Simulation summary

| Formula | Symmetry | System | Method | Surface energy [J/m^2] |
|---|---|---|---|---|
| Ca3Zn | Cmcm | (010) surface, ending in Ca over 2 Ca | r2SCAN | 0.44 |
| Pd5InAs | P4/mmm | (100) surface, ending in half a plane of Pd2In over Pd3As | r2SCAN | 1.39 |
| Ga₄BiAs₃ (010) | Amm2 | terminated by a half layer of As, with Ga beneath | r²SCAN+rVV10 | 0.76 |
| L21 Fe₂NbAl (100) | - | terminated by a half layer of Fe, with NbAl beneath | r2SCAN | 3.62 |
| ordered Hg₀.₅Cd₀.₂₅Zn₀.₂₅S (102) | I4̄2m | S-terminated, with Hg₂CdZnS₂ beneath | r2SCAN | 0.36 |
| Ca₂Rh₃O₈ (110) | C2/m | O-terminated, with O and Ca beneath | r2SCAN | 1.18 |
| Pd2MnSn | Fm-3m | (100) surface, ending in half a plane of Pd over MnSn | r2SCAN | 1.46 |
| C₈H₁₂Li₂N₂O₁₃ (101̄) | P2₁/m | O-terminated, with 2 H beneath | r²SCAN+rVV10 | 0.18 |